{"formula": "polar orthorhombic (Pca21) ZrO2", "case": "(101) film at -2% biaxial strain, single domain, axis 1 the long one and 3 along the polarization as counted from fluorite", "xc": "DFT-LDA", "remark": "not checked against measurements", "piezoelectric tensor component e33 [C/m2]": -2.18, "piezoelectric tensor component e31 [C/m2]": -1.10, "piezoelectric tensor component e32 [C/m2]": -2.16, "piezoelectric tensor component e15 [C/m2]": -0.17, "piezoelectric tensor component e24 [C/m2]": 0.73}
{"formula": "polar orthorhombic ZrO₂ (space group Pca2_1) with 12.5% of the cations replaced by Y and 6.25% of the anions replaced by F", "case": "no applied stress, random alloy modelled by one Zr₂₈Y₄O₆₀F₄ SQS, single-domain, axis convention: 1 the longest axis, 3 parallel to P on the fluorite-referenced branch", "xc": "r²SCAN", "remark": "not checked against measurements", "piezoelectric tensor component e33 [C/m2]": -1.20, "piezoelectric tensor component e31 [C/m2]": -1.50, "piezoelectric tensor component e32 [C/m2]": -1.47, "piezoelectric tensor component e15 [C/m2]": -0.23, "piezoelectric tensor component e24 [C/m2]": 0.65}